Calculations on Mg3IrNi2In3 (P-62m, #189) with DFT (PBEsol) yield a bulk elastic modulus of 94 GPa.
With DFT (PBEsol), we obtain for Mg2Ge2PBiAs2 (C2) a bulk elastic modulus of 51 GPa.